DFT results

Al6 Ni1 Rh3 (space group P3m1), (11-20)-oriented surface, film 4.1 angstroms in thickness
functional: r2SCAN meta-GGA
mean distance to the nearest neighbour: 2.451 Å
distance between the film's outermost nuclei: 2.130 Å
shortest distance between two atoms: 2.404 Å

Ga5 Sr2 Zn3 (space group P-4m2), neutral vacant Zn site (4-fold site), calculated in a cell of 30 atoms
functional: r²SCAN+D3(BJ)-ATM
density of states within about 0.4 eV of the Fermi level: 0.321 states/eV per atom